Formula	Symmetry	System	Theory	Remark	²⁷Al Fermi contact coupling A_iso [MHz]	b(²⁷Al) = (A_∥ − A_iso)/2 [MHz]
alpha-Al2O3	R-3c	Si on Al's site next to interstitial O, charge 0, spin 1/2, about C1 symmetry, nucleus: Al with 6 O at 1.83 to 2.03 Å, 1.85 Å from the atom with the most spin	DD-PBE0 on HSE06 geometries	this charge is never the stable one; the isotropic part lacks core polarization	-13.8	0.76
wurtzite aluminum nitride	-	Si_Al–S_N complex, charge +1, spin 1/2, about Cs symmetry, nucleus: Al with 4 N at 1.88 to 1.94 Å, 2.65 Å from the atom with the most spin, mean of 2 alike	DD-PBE0 on HSE06 geometries	the isotropic part lacks core polarization	-12.2	5.40